diamond-cubic Ge (space group Fd-3m), C on Ge's site next to In on Ge's site, at the measured lattice, charge -1
functional: r2SCAN
remark: such values missed their lab check; one k-point can split like atoms by about 0.3 eV
initial-state Ge 2p binding-energy shift from the perfect crystal (mean over 3 atoms 2.6 Å from the defect's centre): 0.15 eV
initial-state Ge 2p binding-energy shift from the perfect crystal (mean over 3 atoms 3.3 Å from the defect's centre): -0.62 eV
initial-state Ge 2p binding-energy shift from the perfect crystal (mean over 5 atoms 4.0 Å from the defect's centre): -0.11 eV
initial-state Ge 2p binding-energy shift from the perfect crystal (mean over 5 atoms 4.3 Å from the defect's centre): -0.30 eV
initial-state Ge 2p binding-energy shift from the perfect crystal (mean over 3 atoms 4.7 Å from the defect's centre): -0.18 eV